Simulation summary

We ran RPBE//r2SCAN+rVV10 on the reaction PH3(g) + H* → PH2* + H2(g) (exchange with a surface group; the two bonds swap partners) at a surface Si atom on H-covered Si(001)-2×1, strained by +3.0% in its plane (2.51 nm² cell) (remark: not checked against measurements) and found that its adsorption energy before reaction (negative if bound) is 0.19 eV, its reaction energy (from the separated reactants to the separated products) is -0.06 eV, its reaction energy (from the separated reactants to the adsorbed products, before desorption) is -0.06 eV and its desorption energy of the gaseous product is -0.01 eV. We ran RPBE//r2SCAN+rVV10 on the reaction O-H* + InCl3 → O-InCl2* + HCl (first ligand exchange) on α-cristobalite SiO2(101) with 4.9 single silanols per nm² (1.63 nm² cell) (remark: not checked against measurements) and found that its adsorption energy before reaction (negative if bound) is -0.50 eV, its reaction energy (from the separated reactants to the separated products) is 0.47 eV, its reaction energy (from the separated reactants to the separated products, at the best site found) is 0.29 eV, its reaction energy (from the separated reactants to the adsorbed products, before desorption) is 0.37 eV and its desorption energy of the gaseous product is 0.09 eV.